Calculated properties

r2SCAN+rVV10 predicts that polar orthorhombic (Pca21) ZrO2 with Ge on 3.12% of the cation sites and Ti on 3.12% of the cation sites (stress-free, one quasi-random Zr30GeTiO64 cell) has a mean Bader net atomic charge on germanium of 2.50 e.